1. AlTlCu$_2$S$_4$ (I$\bar{4}$2m, #121): DFT (r2SCAN) volume per atom 20 Å3/atom
2. SnGeO$_4$ (P2$_1$2$_1$2, #18): DFT (PBEsol) volume per atom 11 Å3/atom
3. SnSiO4 (Cmmm), at 5 GPa: PET-OMat-S+D3(BJ) (machine-learned potential) volume per atom 10 Å3/atom
4. Pd$_2$YP$_2$ (P4/mmm, #123): DFT (LDA) volume per atom 16 Å3/atom